First-principles data

AlAsGa$_{3}$Sb$_{3}$ in Cm; HISS; cell volume per atom 26.9 Å3/atom
Ba4As2HBr in R-3m, +1.5% biaxial strain in the (0001) plane; hybrid DFT (HSE06); cell volume per atom 36.1 Å3/atom
BiP$_{4}$S$_{4}$Sb$_{3}$ in P1; r2SCAN+D3(BJ); cell volume per atom 26.5 Å3/atom
Co$_{2}$NiSi$_{2}$ in P3m1; DFT (r2SCAN); cell volume per atom 11.6 Å3/atom
As$_{4}$Ga$_{3}$In in Pmm2, -1% biaxial strain in the (010) plane; vdW-DF3-opt2; cell volume per atom 23.9 Å3/atom
CuGa$_{2}$LaZn in I$\bar{4}$m2; DFT (r2SCAN); cell volume per atom 18.9 Å3/atom
AgAu$_{2}$BaGa in I$\bar{4}$m2; DFT (r2SCAN); cell volume per atom 23.9 Å3/atom
ordered Cs0.5Rb0.5Cd0.5Zn0.5F3 in F-43m; AM05; cell volume per atom 16.2 Å3/atom
GeO$_{4}$Si in P222$_{1}$; DFT (r2SCAN); cell volume per atom 15.3 Å3/atom
CdMgTe$_{4}$Zn$_{2}$ in Pm; r2SCAN+SOC; cell volume per atom 31.5 Å3/atom
YPdZnSi2 in I-4m2; DFT-PBEsol; cell volume per atom 16.4 Å3/atom
C$_{3}$HfTa$_{2}$V$_{3}$ in P3m1; r2SCAN+SOC; cell volume per atom 12.7 Å3/atom
I$_{3}$Rb$_{2}$Tl in Immm, +1.5% biaxial strain in the (001) plane; PET-OMat-S (machine-learned potential); cell volume per atom 50.9 Å3/atom
HfSeH2 in R3m; vdW-DF-cx; cell volume per atom 11.8 Å3/atom
HgNiSn$_{2}$Y in I$\bar{4}$m2; SOGGA; cell volume per atom 21.6 Å3/atom
AgAl4 in R-3m, -2% uniaxial strain along [11-20]; DFT (r2SCAN); cell volume per atom 16.1 Å3/atom